Simulation summary

formula & space group & functional & remark & result \\
\hline
InGa2Al2P5 & I-4m2 & TASK & - & hole mass (harmonic mean over directions) 0.334 m_e \\
Mg2SnGeP4 & I-4, #82 & DFT (LDA) & - & hole mass (harmonic mean over directions) 0.280 m_e \\
MgBeZn2O4 & P3m1, #156 & DFT (r2SCAN) & - & hole mass (harmonic mean over directions) 1.135 m_e \\
MgYNO & Pmc21, #26 & DFT (r2SCAN) & doubtful & hole mass (harmonic mean over directions) 0.570 m_e \\
K2PdH2 & I4/mmm, #139 & DFT (PBEsol) & - & hole mass (harmonic mean over directions) 1.094 m_e; shear modulus (Hill average) 11.03 GPa; Young's modulus (Hill average) 27.93 GPa; elastic constant C11 34.40 GPa; elastic constant C12 16.14 GPa \\
AlInNb2O8 & Cm, #8 & DFT (PBEsol) & - & hole mass (harmonic mean over directions) 2.729 m_e; shear modulus (Hill average) 54.54 GPa; Young's modulus (Hill average) 147.9 GPa; highest zone-centre vibration of the computed cell 923.4 cm⁻¹; energy of mixing from AlNbO4 and InNbO4 in the C2/m structure 44.12 meV/atom; Poisson's ratio (Hill average) 0.356 \\
RbKTl2Ag4Te4 & C2/m, #12 & DFT (r2SCAN) & - & hole mass (harmonic mean over directions) 0.437 m_e; shear modulus (Hill average) 14.25 GPa; Young's modulus (Hill average) 36.60 GPa; Poisson's ratio (Hill average) 0.284; longitudinal speed of sound in a polycrystal 2.712 km/s \\
Cd3HgZn2Se6 & Cm, #8 & hybrid DFT (HSE06) & - & hole mass (harmonic mean over directions) 0.246 m_e; energy of mixing from Hg2ZnSe3 and Cd2ZnSe3 in the P3m1 structure 0.971 meV/atom \\
KNa2SbS2Se2 & Fmm2, #42 & DFT (r2SCAN) & - & hole mass (harmonic mean over directions) 1.220 m_e; highest zone-centre vibration of the computed cell 378.8 cm⁻¹ \\
Cs2CaBrClI2 & Immm & DFT (r2SCAN) & doubtful & hole mass (harmonic mean over directions) 1.453 m_e \\
Cs2SiH6 & Fm-3m, #225 & DFT (r2SCAN) & - & hole mass (harmonic mean over directions) 2.032 m_e; shear modulus (Hill average) 8.73 GPa; Young's modulus (Hill average) 22.55 GPa; elastic constant C11 29.00 GPa; elastic constant C12 12.55 GPa \\
CuAgN2C2O2 & C2/m, #12 & SCAN+rVV10 & - & hole mass (harmonic mean over directions) 1.010 m_e \\